DFT results

RPBE predicts that C2H2 on p(2×2)-O/Ir(111), 0.25 ML O in fcc hollows (undissociated, 0.98 molecules/nm²) (remark: not checked against measurements; a bond of the surface opens) has a binding energy to the surface (negative if bound) of -2.32 eV.
vdW-DF2 gives N adatom on clean Cu(111) (coverage of 1.14 × 10¹⁴ cm⁻²) (remark: the same calculation in r2SCAN+rVV10 missed its lab check) a binding energy to the surface (negative if bound) of -3.54 eV and an adsorption energy per half N2 molecule consumed, free N2 as reference of 1.58 eV.
RPBE-D3//r2SCAN+rVV10 gives Hf(MeCp)2Me(OMe) adsorbed on bare α-MoO3(010) (undissociated, 0.77 molecules/nm²) (remark: not checked against measurements; electrons probably enter the slab's conduction band, so it's sensitive to the cell and method; at best metastable, as a reacted form is lower in r2SCAN+rVV10) a binding energy to the surface (negative if bound) of -0.61 eV.
vdW-DF2 gives hexafluorobutadiene adsorbed on bare CoSi2(111), ending in a Si-Co-Si trilayer (undissociated, 0.91 molecules/nm²) (remark: not checked against measurements; at best metastable, as a reacted form is lower in r2SCAN+rVV10) a binding energy to the surface (negative if bound) of -1.14 eV.